First-principles data

Crystal & Case & Functional & Remark & Result \\
\hline
surface reaction CH$_3$C(C)CH$_2$(ads) → CH$_2$C(C)CH$_2$(ads) + H(ads) on the Mo/N-terminated (001) plane of β-Mo$_2$N & - & rev-vdW-DF2 & not checked against measurements & ΔE$_{rxn}$ (species adsorbed separately) -0.52 eV \\
decomposition of surface-bound SiH$_2$OC(CH$_3$)(CHC(CH$_3$)(O)) to adsorbed acetylacetonate and adsorbed SiH$_2$ on iridium (211) & acac: acetylacetonate & rev-vdW-DF2 & not checked against measurements; a pose with a barely broken bond is lower & ΔE$_{rxn}$ (species adsorbed separately) -0.15 eV \\
non-crystalline SiO$_2$ with free OH at an areal density of 1.4 nm⁻² & etch step (*O)3Si(OH) + HF(g) → (*O)2SiF(OH) + *OH (HF breaking the Si-O back bond, with a neighbouring group of the surface as the proton's relay), reaction site: Si, initial bonds to O: 1.62, 1.63, 1.65 and 1.66 Å, bond broken: 1.63 Å, cell area: 1.45 nm² & HSE06-D3(BJ)//r2SCAN+rVV10 with a ωB97M-V cluster correction & not checked against measurements; one patch of a glass that a learned potential made; one site of one small amorphous model; other bonds change too; the surface is metastable, as it has a lower form & product energy minus the sum of the isolated reactant energies -1.37 eV \\
dissociation of adsorbed CHCHCHCHCHC into adsorbed CHCHCCHCHC and adsorbed H on the Si-terminated (021) surface of C49-TiSi$_2$ (indexed with a < c < b) & - & RPBE//rev-vdW-DF2 & not checked against measurements; the surface itself rearranges & ΔE$_{rxn}$ (species adsorbed separately) -0.31 eV \\